Computed values

Q: What does DFT (r2SCAN) give for tetragonal Mn2RhAuN (space group P4/mmm, tetragonal)?
A: The DOS at the Fermi level is 0.40 per eV per atom.

Task: estimate the DFT (r2SCAN) result for YTiIr (space group P4/nmm).
Answer: DOS at the Fermi level 1.31 per eV per atom

Q: What does r2SCAN+rVV10 give for EuOI (space group P4/nmm)?
A: The DOS at the Fermi level is 0.68 per eV per atom.

Task: estimate the DFT (r2SCAN) result for monoclinic Ni8ZnGe2 (space group C2/m, monoclinic).
Answer: DOS at the Fermi level 0.67 per eV per atom

Q: What does r2SCAN+rVV10 give for tetragonal PuSn2Sb (space group P4/mmm, tetragonal)?
A: The DOS at the Fermi level is 0.68 per eV per atom.

Task: estimate the DFT (r2SCAN) result for monoclinic Sr3Pd3In8 (space group C2/m, monoclinic).
Answer: DOS at the Fermi level 0.40 per eV per atom

Task: estimate the DFT (r2SCAN) result for trigonal Ba3CaSn2O9 (space group P-3m1, trigonal).
Answer: DOS at the Fermi level 0.44 per eV per atom

Task: estimate the DFT (r2SCAN) result for tetragonal Sc2TiRu3 (space group P4/mmm, tetragonal).
Answer: DOS at the Fermi level 0.58 per eV per atom

Task: estimate the DFT (r2SCAN) result for orthorhombic CdPd2PtO6 (space group Cmmm, orthorhombic).
Answer: DOS at the Fermi level 0.12 per eV per atom

Task: estimate the DFT (r2SCAN) result for hexagonal Hf9Mo4Co (space group P6_3/mmc, hexagonal).
Answer: DOS at the Fermi level 0.87 per eV per atom

Task: estimate the DFT (r2SCAN) result for cubic Ba6Ag16N (space group Im-3m, cubic).
Answer: DOS at the Fermi level 0.29 per eV per atom

Task: estimate the DFT (r2SCAN) result for monoclinic Au3In2Sn2 (space group C2/m, monoclinic).
Answer: DOS at the Fermi level 0.36 per eV per atom

Task: estimate the DFT (r2SCAN) result for tetragonal Ca2Pt7CuP3 (space group I-4m2, tetragonal).
Answer: DOS at the Fermi level 0.31 per eV per atom

Task: estimate the DFT (r2SCAN) result for hexagonal Ti2MnSi3 (space group P6_3/mmc, hexagonal).
Answer: DOS at the Fermi level 0.60 per eV per atom

Task: estimate the DFT (r2SCAN) result for tetragonal Ti2CrIr2AgAl2 (space group P-4m2, tetragonal).
Answer: DOS at the Fermi level 0.43 per eV per atom

Task: estimate the DFT (r2SCAN) result for orthorhombic Ta5Ru6Ga (space group Immm, orthorhombic).
Answer: DOS at the Fermi level 0.76 per eV per atom

Q: What does DFT (r2SCAN) give for tetragonal HfPd9Sb2 (space group P4/mmm, tetragonal)?
A: The DOS at the Fermi level is 0.53 per eV per atom.

Task: estimate the DFT (r2SCAN) result for BaIr2GeB (space group I4mm).
Answer: DOS at the Fermi level 0.54 per eV per atom

Q: What does DFT (r2SCAN) give for cubic V6MnFe (space group Pm-3, cubic)?
A: The DOS at the Fermi level is 0.78 per eV per atom.

Task: estimate the DFT (r2SCAN) result for monoclinic Pa3Cu2Si4 (space group C2/m, monoclinic).
Answer: DOS at the Fermi level 0.83 per eV per atom

Q: What does DFT (r2SCAN) give for orthorhombic Ba2Ni2Zn (space group Immm, orthorhombic)?
A: The DOS at the Fermi level is 0.78 per eV per atom.

Q: What does r2SCAN+rVV10 give for orthorhombic YSn2Te4 (space group Cmcm, orthorhombic)?
A: The DOS at the Fermi level is 0.41 per eV per atom.

Task: estimate the DFT (r2SCAN) result for orthorhombic CaAu6In (space group Amm2, orthorhombic).
Answer: DOS at the Fermi level 0.33 per eV per atom

Q: What does DFT (r2SCAN) give for Ba2CuAu4Ga3 (space group P-4m2)?
A: The DOS at the Fermi level is 0.53 per eV per atom.